Computed values

When a neutral Na vacancy (site 3 of 3) in Na3LuCl6 (R3) (30-atom cell, from the pure elements) is calculated with SevenNet-0 (machine-learned potential), the E_f is 2.9 eV.
When a neutral interstitial H atom (H_i) in CuAu3Ba2 (No. 69) (36-atom cell, from the pure elements) is calculated with HSE06 hybrid DFT (remark: doubtful: it includes the strain energy of another functional's geometry), the E_f is 0.0 eV.